First-principles data

[r2SCAN] rhombohedral Fe6CoPd [R-3m]: Drude plasma energy ħΩ_p = 5.54 eV, root-mean-square Fermi velocity = 6.42 ×10⁵ m/s, ρλ = 14.0 ×10⁻¹⁶ Ω m², lowest Drude plasma frequency = 5.46 eV, maximum plasma frequency = 5.67 eV, resistivity–mean free path product along the best axis = 13.4 ×10⁻¹⁶ Ω m²
[r2SCAN] trigonal AgNbMoO6 [P-31c]: computed Eg = 1.1 eV